Compound  Symmetry  System  Method  Remark  Result
scandium aluminum nitride Sc6AlN7  R-3  O-on-N substitution (O_N) (next to 6 Sc), 1 in every 14 substituted  HSE06  -  calculated largest gap near E_F 1.299 eV; calculated E_gap (HOMO-LUMO) 0.000 eV
ordered Ga0.625Al0.375N  Pm  -  PBEsol  -  calculated largest gap near E_F 2.509 eV; calculated E_gap (HOMO-LUMO) 2.509 eV
ordered CdS0.125Se0.375Te0.5  P3m1  P-on-Se substitution (P_Se) (site 2 of 3), 1 in every 9 substituted  PBEsol  -  energy of substitution 1.76 eV
Pd2Zn5 intermetallic  P4/mbm  (100) face, 13.1 Å thick  r2SCAN  -  mean nearest-neighbor separation 2.562 angstrom; film thickness (nucleus to nucleus) 12.32 angstrom; closest atom–atom distance 2.486 angstrom
Hf3Zr2CN4  C2/m  W substituting for Zr, 1 in 6  PET-OMat-S (machine-learned potential)  -  energy of substitution 2.75 eV
barium scandium oxide Ba2Sc2O5  Ima2  neutral vacant Sc site (Va_Sc) (4-fold site), 36 atoms per supercell  r2SCAN+D3(BJ)  -  total spin moment per cell 3 Bohr magnetons; highest spin magnetic moment among all atomic sites 0.782 Bohr magnetons
Rb2KAt3  P-3m1  neutral vacant Rb site (Va_Rb), 24-atom host supercell, chemical potentials taken from the elemental phases  r2SCAN+D3(BJ)  doubtful: it includes the strain energy of another functional's geometry  defect formation enthalpy ΔH_f 4.55 eV
Mg4Pd6SnPb intermetallic  C2/m  -  PBEsol  -  heat of formation -0.63 eV/atom